DFT results

Crystal & Space group & Theory & Result \\
\hline
CaInZn$_3$ & Cmme, No. 67 & DFT-r2SCAN & states at the Fermi level per eV per atom of its element (Ca 3d) 0.49; states at the Fermi level per eV per atom of its element (Zn 3d) 0.008; states at the Fermi level per eV per atom of its element (In 5s) 0.045; states at the Fermi level per eV per atom of its element (In 5p) 0.45 \\
AuPd$_2$Sn$_2$ & P3m1, No. 156 & DFT-r2SCAN & states at the Fermi level per eV per atom of its element (Pd 4d) 0.21; states at the Fermi level per eV per atom of its element (Au 5d) 0.083; states at the Fermi level per eV per atom of its element (Sn 5s) 0.13; states at the Fermi level per eV per atom of its element (Sn 5p) 0.36 \\
LaY3Cu4 & P4/mmm & DFT-r2SCAN & states at the Fermi level per eV per atom of its element (La 5d) 0.79; states at the Fermi level per eV per atom of its element (La 4f) 0.12; states at the Fermi level per eV per atom of its element (Y 4d) 0.74; states at the Fermi level per eV per atom of its element (Cu 3d) 0.094 \\
C$_2$InMn$_4$Sn & P$\bar{6}$m2, No. 187 & DFT-r2SCAN & states at the Fermi level per eV per atom of its element (Mn 3d) 0.54; states at the Fermi level per eV per atom of its element (In 5s) 0.023; states at the Fermi level per eV per atom of its element (In 5p) 0.16; states at the Fermi level per eV per atom of its element (Sn 5s) 0.10; states at the Fermi level per eV per atom of its element (Sn 5p) 0.26; states at the Fermi level per eV per atom of its element (C 2p) 0.075 \\